DFT results

Within DFT-r2SCAN, In<sub>8</sub>PAs<sub>3</sub>Sb<sub>4</sub> (R3m) is found to have a D<sub>calc</sub> of 5.486 g/cm³, an average nearest-neighbor distance of 2.700 Å, a unit-cell parameter a of 4.461 Å, a lattice parameter c of 87.54 Å and an average nearest-neighbor distance at the 4-coordinate In site of 2.735 Å.